Mn5FeOsIr3 in I41md was studied in r2SCAN, where its formation energy equals -0.26 eV/atom.